DFT results

Within DFT (r2SCAN), PdCu47Ge6 (P1) is found to have a ρ_calc of 9.07 g cm⁻³, a signed distance to the hull of all other phases (positive above) of 27 meV per atom, a cohesive energy (E_coh) of 3.89 eV per atom and a density of states at the Fermi level of 0.31 per eV per atom.
Within r²SCAN+rVV10, the (100) IrPS surface (#198) is found to have an ionisation energy of 5.3 eV.
A15 Mo3Ge (#223) was studied in DFT (r2SCAN), where its average energy of a set of vacancies equals 2.03 eV.
CsTa5Te10 (#38) was studied in r²SCAN+rVV10, where its formation energy per atom equals -0.5 eV per atom.
Within r²SCAN+rVV10, ZnGe2I6 (#164) is found to have a total magnetic moment per atom of 0.0 μB per atom.
Within DFT (r2SCAN), the (130) LuHfTaN4 surface (#36) is found to have a surface energy of 1.6 J/m^2.
Within DFT (r2SCAN), W10Re2GeSi (Pmma) is found to have a formation energy per atom of 0.0 eV per atom.
Sc4Zr2Nb4GeC8 (#166) was studied in DFT (r2SCAN), where its ρ_calc equals 5.87 g cm⁻³, its signed distance to the hull of all other phases (positive above) equals 40 meV per atom, its cohesive energy (E_coh) equals 7.00 eV per atom and its density of states at the Fermi level equals 0.36 per eV per atom.
Within DFT (r2SCAN), Ti11Si6Te2 (Cmce) is found to have a rigidity modulus of 86 GPa and a Young modulus of 211 GPa.
Within DFT (r2SCAN), Zr2GaSb3 (#115) is found to have a total magnetic moment per atom of 0.0 μB per atom.
the (112) tetragonal Nb5Ge3 surface was studied in DFT (r2SCAN), where its surface energy equals 2.0 J/m^2.
the (01-15) Pd2Sc2Se3 surface (#166) was studied in DFT (r2SCAN), where its ionisation energy equals 4.2 eV.
Within DFT (r2SCAN), BaAu4In4 (#137) is found to have a volume per atom of 25 A^3/atom.
the (110) Pb2TiGeO6 surface (#225) was studied in DFT (r2SCAN), where its surface energy equals 0.7 J/m^2.
Ba2HfO4 (I4/mmm) was studied in a fit to the RPA's screening (on r²SCAN's bands), where its screening parameter equals 1.40 Å⁻¹.
Within PBE0, pyrite-type silica is found to have a total magnetic moment per atom of 0.0 μB per atom.
Within r²SCAN+rVV10, B2AsP (#122) is found to have a rigidity modulus of 155 GPa and a Young modulus of 351 GPa.
Within hybrid DFT (HSE06), Ag2ScAlSi4O12 (#5) is found to have a formation energy per atom of -2.6 eV per atom.
Within r²SCAN+rVV10, the (110) surface of NiPdBe (P4/nmm) is found to have a surface energy of 2.3 J/m^2.
Within DFT (r2SCAN), the (103) Na3Sr2TaO6 surface (#70) is found to have a ΔE_ads of undissociated H2 at the r²SCAN level of -0.08 eV.
TaAl2B4 (R-3m) was studied in DFT (r2SCAN), where its total magnetic moment per atom equals 0.0 μB per atom.
Within DFT (PBEsol), La2CoCuGe2N2 (P-4m2) (remark: the magnetic order is undecided) is found to have a largest local moment of 0.57 μ_B, a Js of 0.00 T, a magnitude of the spin polarization at the Fermi level of 0.00 % and an E(lowest non-FM order) − E(FM) of -2 meV per magnetic atom.
BaTaSbO6 (P312) was studied in hybrid DFT (HSE06), where its calculated lowest direct bandgap equals 4.51 eV and its calculated band gap with SOC equals 4.49 eV.
the (20-21) GeSi surface (#164) was studied in DFT (r2SCAN), where its surface energy equals 1.2 J/m^2.